First-principles data

DD-RSH-CAM gives a chlorine interstitial in Al₃N₄Y in Cm, #8 (chemically ordered alloy) (remark: this charge state isn't settled) a Cl–N nearest-neighbour bond length for charge +1 of 1.69 Å, a Cl–N nearest-neighbour bond length for charge 0 of 2.23 Å and a Cl–Al nearest-neighbour bond length for charge -1 of 2.30 Å.
DD-RSH-CAM predicts that a chlorine interstitial in h-boron nitride in P6₃/mmc, #194 has a Cl–N nearest-neighbour bond length for charge +1 of 2.00 Å, a Cl–N nearest-neighbour bond length for charge 0 of 2.23 Å and a Cl–B nearest-neighbour bond length for charge -1 of 1.87 Å.